Within PBEsol on HSE06 geometries, B on N's site next to N on B's site in h-BN (P63/mmc) (at the measured lattice, charge +1, spin 1/2, about Cs symmetry, nucleus: B with 3 N at 1.44 to 1.54 Å, 1.54 Å from the atom with the most spin) is found to have an isotropic component of the boron-11 hyperfine interaction of -8.03 MHz, a ¹¹B anisotropic hyperfine constant b (A∥ = a + 2b) of 1.28 MHz, a nuclear quadrupole coupling constant of ¹¹B of 2.94 MHz and a net unpaired spin inside the atomic Voronoi polyhedron of 0.006 electrons.